Simulation summary

We ran r2SCAN+SOC on a Ga dopant on a Pd site (site 1 of 4) in keithconnite (Pd20Te7) (site fraction 1/20) and found that its density of states N(E) averaged over approximately E_F ± 0.4 eV is 0.426 states/eV per atom.
When a neutral Ni monovacancy in Al3Ni2Ru (space group P-3m1, trigonal) (pure-element reservoirs, 36-atom supercell) is calculated with MS-PBEl (remark: doubtful: it includes the strain energy of another functional's geometry), the formation energy is 1.3 eV.